Computed values

| Compound | Symmetry | System | Functional | Remark | Result |
|---|---|---|---|---|---|
| alpha-alumina | R-3c, no. 167 | C dopant on an O site, neutral, 2 unpaired electrons | r²SCAN + T-matrix | not checked against measurements; leaves out scattering by the defect's spin or reorientation | f_res,min from the phonon scattering phase shifts, sharp or broad resonance 8.8 THz |
| monoclinic hafnium oxide | - | pair made of a Sc dopant on a Hf site and interstitial Cu, charge -2, atom: O with 1 Cu at 2.00 Å, 2 Hf at 2.11 to 2.12 Å, 1 Sc at 2.12 Å and 1 O at 2.55 Å, 2.0 Å from the defect | PBEsol ΔSCF on r²SCAN geometries | such values missed their lab check; less sure, as charge may have moved towards the hole | ΔEB(O 1s) relative to the same site in the perfect lattice -0.72 eV; O 1s core-level shift with respect to the site-averaged pristine bulk value -0.95 eV |
| F-terminated m-ZrO2(-111) (18.0 F nm⁻²) | - | ligand transfer F* + B(CH3)3 → CH3* + BF(CH3)2, which hands CH3 to a top Zr atom (originally bonded to 5 F and 3 O), 1.33 nm² cell | HSE06-D3(BJ)//r²SCAN+rVV10 | r2SCAN+rVV10 missed its lab check on barriers; the starting site has a lower form; the surface is metastable, as it has a lower form | activation barrier relative to the adsorbed state 1.29 eV; saddle-point energy relative to the separated reactants 0.83 eV; reverse activation energy from the adsorbed products 0.33 eV; max_(i<j) (Ej − Ei) along the reaction path, including desorption 1.29 eV |
| bare SnO2 rutile (110) surface | - | F atom (in F5Mo; bonded to Mo; F-Mo 1.82 Å; one of 3 alike) of reacted MoF6 (split into F5Mo (on O and Sn) and F (on Sn)), coverage 0.78 per nm² | PBEsol ΔSCF on r²SCAN+rVV10 geometries | not checked against measurements; other products may be lower; less sure, as electrons probably drifted into a level that the hole pulls down | chemical shift ΔEb of the fluorine 1s binding energy relative to fluorine bonded to molybdenum in MoF6 vapour -1.35 eV |
| H/Si0.5Ge0.5(100)-(2×1) (one H per dimer atom) + 6.5 O(ads) per nm² | - | removal of one surface atom as Ge(g), 1.23 nm² cell | RPBE//r²SCAN+rVV10 | not checked against measurements; a rebuilt layer, which a real surface needn't reach; an upper bound; one random arrangement of the alloy | removal energy of the most easily removed site found, with surface species providing any ligands 5.11 eV |
| Sn on Hf's site in amorphous Hf41Si11N48 | - | mean over sites | RPBE on r²SCAN geometries | not checked against measurements; a learned potential made the glass; other atoms move most in some hops; some hops end in hardly any well; some hops differ from the host atom's; sites were chosen for an easy hop of the host's atom | excess activation energy of vacancy-mediated hopping over Hf's own (hop barrier difference less vacancy binding) -1.13 eV |
| V_O defect in the interface region of a-HfO2 on a-InGa3Zn2O8 | - | 2.0 Å into the amorphous HfO2 from interface 1 | HSE06 | one site in one model; one charge is only metastable; includes a wider rearrangement of the stack; a lower structure may be missing; this method missed its lab check | Et − Ev (+2/+1), a-InGa3Zn2O8 6.25 eV; Et − Ev (+2/0), a-InGa3Zn2O8 5.15 eV |
| In-Ga-Zn oxide (amorphous, 4:1:1 metal atomic ratio) | - | O atom (bonded to 3 In and 1 Ga; 3.37 Å from the defect) at an O vacancy holding two H (charge +2; as one H on metal and a hydroxyl; the missing O was bonded to 4 In; nearest metals In at 2.1 Å, In at 2.3 Å, In at 2.5 Å, In at 2.6 Å and Ga at 3.3 Å) | r2SCAN | not checked against measurements; a learned potential made the glass; without the cell's charged background, about 0.2 eV higher per unit of positive charge; with the core hole its sign may differ | O 1s binding energy shift in the initial-state approximation, relative to the O mean in the pristine film 0.56 eV; initial-state chemical shift of the O 1s XPS binding energy from the same atom's defect-free value 0.07 eV |
| boron nitride (BN) | - | knocked-on nitrogen atom, hexagonal BN structure, bonded to 3 B, 192-atom cell at 0 K, at r2SCAN+rVV10's lattice, kicked about 3° off [11-20], 33° from pointing at a bonded neighbour, on a line that passes 0.1 Å from the N atom 2.5 Å ahead, one trajectory after a recoil of 32.6 eV | r²SCAN molecular dynamics | - | time of maximum E_pot 29.0 fs; displacement of the primary knock-on atom from its lattice site at maximum potential energy 2.32 Å; closest approach between any two boron atoms in the cell 1.85 Å; B–N distance of closest approach in the simulation cell 1.03 Å; closest approach between any two nitrogen atoms in the cell 1.37 Å |
| wurtzite AlN | P63mc | Mg on Al's site next to Mg on Al's site, charge -1, spin 1/2, about Cs symmetry, nucleus: N with 3 Al at 1.84 to 1.87 Å and 1 Mg at 2.01 Å, 3.23 Å from the atom with the most spin, mean of 2 alike | HSE06 | - | p-projected spin magnetization within the atom's PAW sphere 0.028 electrons |
| cobalt disilicide (CoSi2) | Fm-3m, no. 225 | B_i migration, at rest B takes a site of Co and pushes that atom out | PBEsol on rescaled r²SCAN geometries | not checked against measurements; the lowest interstitial has a host atom off its site, which may take a high barrier to reach; in the undisturbed crystal it would dissolve less, bind to vacancies much more strongly and perhaps move faster; reaching this path from the most stable site may cost more | classical energy barrier to three-dimensional migration (no ZPE) 2.42 eV; energy barrier to diffusion in 3D with zero-point vibrational energy from r2SCAN 2.43 eV |
| 3C-silicon carbide | - | pair made of a B dopant on a Si site and a Si vacancy, in its lowest form at each charge | HSE06 | the spin is unsure; not checked against measurements | minimum principal component of the elastic dipole tensor, charge state -1, Fermi level at the valence band maximum (positive for expansion) -5.9 eV; P2 (principal elastic dipole components ordered P1 ≤ P2 ≤ P3, positive = expansive), q = -1, EF = E_VBM -3.5 eV; largest principal value of the elastic dipole tensor in charge state -1 with the Fermi level at the VBM (positive for lattice expansion) -3.5 eV |
| In-Ga-Zn oxide (amorphous, 3:1:1 metal atomic ratio) | - | In atom (bonded to 6 O at 2.12 to 2.34 Å), defect-free, quenched sample 5 | r²SCAN with semicore states | such values missed their lab check, which had only other elements; a learned potential made the glass | C_Q(¹¹⁵In) -106 MHz |
| InGaZnO4 (amorphous, surface OH: 6.9 nm⁻²) | - | band of the symmetric Si-O stretch of O bonded to Ga and Si (mixed with the Ga-O stretch of O bonded to Ga and Si; one mode per cell) at the reacting site after the step O-H* + O-Si(SiCl3)Cl2* → (O)2Si(SiCl3)Cl* + HCl (earlier: Si2Cl6 binds at O-H and loses Cl as HCl; SiCl3 = trichlorosilyl), 1.2 nm² cell | r²SCAN+rVV10 | one small patch, and a learned potential made the glass; the product may have lower forms | d_avg of the bonds involved in the stretching mode 1.607 Å; Cartesian interatomic force constant along the bond 30.0 eV/Å²; contribution of the assigned motion to the band 75 % |
| Ru(0001)-(1×1)-H with H in all fcc hollows | - | C atom (in a molecule with no bond to the surface; bonded to 3 H and C; one of 3 alike) of intact adsorbed GaEt3, coverage 0.99 per nm² | r²SCAN ΔSCF on r²SCAN+rVV10 geometries | not checked against measurements | C 1s core-level shift vs. C bonded to 3 H and C in gaseous TEGa (adsorbate-free surface work function added) -1.44 eV; initial-state part of the C 1s shift (relative to C bonded to 3 H and C in gaseous GaEt3, after adding the adsorbate-free surface's work function) 0.08 eV; final-state (screening) part of the C 1s shift (relative to C bonded to 3 H and C in gaseous GaEt3, after adding the adsorbate-free surface's work function) -1.52 eV |
| α-cristobalite SiO2(101) with 4.9 single silanols per nm² | - | band of the O-H stretch of hydrogen-bonded OH bonded to Si (one mode per cell) at the reacting site before the step Ga-O-H* + HfCl4 → Ga-O-HfCl3* + HCl (earlier: GaMe3 binds at O-H and loses Me as CH4, then H2O replaces the grafted group's Me with OH, releasing CH4 (twice)), 1.6 nm² cell | r²SCAN+rVV10 | - | d_avg of the bonds involved in the stretching mode 0.974 Å; Cartesian interatomic force constant along the bond 44.0 eV/Å²; length of the H···O hydrogen bond 1.96 Å |
| diamond (carbon) | - | Sb substitutional, charge 0, spin 1/2, about C3v symmetry, nucleus: C with 3 C at 1.51 Å and 1 Sb at 1.89 Å, 1.89 Å from the atom with the most spin | r²SCAN on HSE06 geometries | the cell is far too small for this state; in a test radical the isotropic part was over 25% off the all-electron value | ¹³C Fermi contact term a 36.9 MHz; anisotropic ¹³C HFC A_aniso (A∥ = A_iso + 2A_aniso) 0.64 MHz |
| a single Hf adatom at a B step (with a triangular microfacet) of Pt(111) | - | - | r²SCAN+rVV10 | this method missed its lab check on barriers; the adatom is metastable, as it's lower once it enters or rearranges the surface; the slab's magnetism may be an artefact | upper-terrace diffusion barrier (hopping) 0.175 eV; hop barrier for an adatom attached at the step's foot, moving along the step 0.667 eV; step-descent barrier by hopping, from the upper step edge 0.820 eV; ESB for a descending hop (descent transition state relative to terrace transition state) 1.083 eV; activation energy for step descent via the exchange mechanism, starting at the upper edge 0.050 eV; ES barrier for descent by exchange, E_saddle(step) − E_saddle(terrace) 0.314 eV |
| Mg-substituted polar orthorhombic Hf0.75Zr0.25O2 with Mg on 3.12% of cation sites and 1.56% of the O sites vacant to compensate it | - | stress-free, one quasi-random Hf23Zr8MgO63 cell, uniform polarization reversal through the tetragonal structure | PBEsol | the same calculation in r2SCAN+rVV10 missed its lab check; real films switch at far lower fields | intrinsic switching field from the maximum slope of the energy path, forward 13.0 MV/cm; theoretical intrinsic coercivity from the steepest slope of the polarization-reversal path, backward 11.8 MV/cm |
| parallel CdI2-type ZnBr2-on-PtSe2 bilayer in AbC BcA registry | - | sites lettered from the bottom, anions in capitals, strained to a common lattice | HSE06 on r²SCAN+rVV10 geometries | not checked against measurements | theoretical bandgap energy 1.96 eV |
| diffusion of the pair of substitutional O and a vacancy on N sites along the Σ13 (31-40) twin boundary in WC-type TaN | - | - | RPBE | not checked against measurements | barrier height for diffusive migration along [0001] 4.30 eV; barrier height for diffusive migration along [5-720] 5.45 eV; excess migration barrier over bulk for the easiest direction 0.78 eV; migration barrier in the easiest direction minus the bulk's, plus the segregation energy -2.82 eV |
| clean (111) surface of copper | - | N atom (bonded to 3 C and Al) of intact adsorbed AlH3(NMe3), coverage 1.14 per nm² | RPBE ΔSCF on r²SCAN+rVV10 geometries | its lab check passed, but had no case like this; at best metastable, as a reacted form is lower; the hole is probably overscreened in this small cell | N 1s core-level binding energy (CLBE, Fermi-level reference, aligned to one measured peak) 401.49 eV |
| short-circuited Mo(110)/ZrO2(001)/Mo(110) capacitor with a polar Pca2_1 film | - | 8 cation planes thick, bcc Mo strained to fit the film, abrupt single-domain model, polarization counted from cubic fluorite, with 1/2 F added for each outermost cation at its top interface, polarized away from the top interface | LDA on r²SCAN+rVV10 geometries | not checked against measurements | change in conduction band offset at the top electrode relative to the stoichiometric interface 0.04 eV |
| S monomer on Mg(0001) | - | - | transition-state theory on r²SCAN+rVV10 | this method missed its lab check on barriers | adatom hop rate per path along the easy diffusion direction at 25 °C 1e+08 s⁻¹; adatom hop rate per path along the easy diffusion direction at 100 °C 9e+08 s⁻¹; adatom hop rate per path along the easy diffusion direction at 250 °C 1.1e+10 s⁻¹; adatom hop rate per path along the easy diffusion direction at 400 °C 4.3e+10 s⁻¹ |